Compound; Symmetry; System; Method; Result
InN4NbTi; Cmc21; -; r2SCAN meta-GGA; volume 11 A^3/atom
BF6HgLi; P1; -; r2SCAN meta-GGA; "mass density 4.29 g/cm^3; cohesive energy (E_coh) 4.11 eV/atom"
NaGaOSe; P63/m; -; r2SCAN+rVV10; formation energy from the elements -1.5 eV/atom
DyLiO6Ti2; R3; -; r2SCAN meta-GGA; volume 11 A^3/atom
As3Pd2RbZr2; P-3m1; -; r2SCAN meta-GGA; "mass density 6.24 g/cm^3; energy relative to competing phases 72 meV per atom; cohesive energy (E_coh) 4.48 eV/atom; density of states at the Fermi level 0.13 per eV per atom"
H3V2Zr; R-3m; -; r2SCAN meta-GGA; "maximum phonon frequency ω_max at the Gamma point (no NAC) 1589 cm-1; lowest optic-mode frequency ω_opt,min 150 cm-1; vibrational frequency of hydrogen moving in phase with its own copies 1363 cm-1"
GeInTe3; R-3; -; r2SCAN+rVV10; "mass density 5.95 g/cm^3; energy relative to competing phases -27 meV per atom; cohesive energy (E_coh) 3.11 eV/atom"
tricalcium uranate (Ca3UO6); R-3; -; r2SCAN meta-GGA; "r2SCAN coherence fraction κC/(κP + κC) at 300 K 7 %; mode-averaged phonon linewidth normalized by frequency at 300 K with the r2SCAN meta-GGA 1.6 %; lattice thermal conductivity along the most conductive direction at 300 K (BTE, r2SCAN) 6.31 W/(m·K); phonon MFP at 50% of cumulative κL at 300 K from the Boltzmann transport equation with r2SCAN 55.1 nm; r2SCAN-BTE orientationally averaged lattice thermal conductivity at 300 K in the isotopically pure limit 6.23 W/(m·K); 4ph scattering rate Γ_4ph normalised by the total rate for heat-carrying modes at 300 K (BTE with r2SCAN force constants) 3 %"
strontium digallide (SrGa2); P6/mmm; -; r2SCAN meta-GGA; "mass density 4.90 g/cm^3; energy relative to competing phases -55 meV per atom; cohesive energy (E_coh) 3.09 eV/atom; density of states at the Fermi level 0.39 per eV per atom"
Br6Cs2GaI; C2/c; -; r2SCAN+rVV10; "mass density 4.15 g/cm^3; cohesive energy (E_coh) 2.77 eV/atom"
Ag2AlF6Li; Fm-3m; -; r2SCAN meta-GGA; total magnetic moment per atom 0.0 μB per atom
Ti4CoGa5; P4/mmm; -; r2SCAN meta-GGA; formation energy from the elements -0.5 eV/atom
BeS4Sc2; Fd-3m; temperature: 300, grain: 50; Boltzmann equation in r2SCAN; "Tr(κL)/3 at 300 K from DFT (r2SCAN) and the Boltzmann transport equation 9.79 W/(m·K); r2SCAN lattice thermal conductivity at 300 K for a grain size of 50 nm 4.7 W/(m·K)"
Ra3Sr; P63/mmc; -; r2SCAN meta-GGA; computed VBM–CBM gap 0.0 eV
KTaTe2; P-6m2; -; DD-r2SCANH with spin-orbit coupling; computed VBM–CBM gap 0.8 eV
Ca2Cu3NaSb3; P-6m2; -; GGA-PBEsol; "phonon-limited resistivity along the most conductive direction at 300 K 14.78 uOhm cm; electrical resistivity anisotropy ratio (max/min) 16.03; ρph(77 K) from Ziman's resistivity formula 4.10 uOhm cm; phonon-limited TCR at 300 K 0.351 % per K; electron momentum relaxation time at 300 K (Drude model) 21.0 fs; unscreened plasma energy ħω_p calculated with the PBEsol functional 3.29 eV"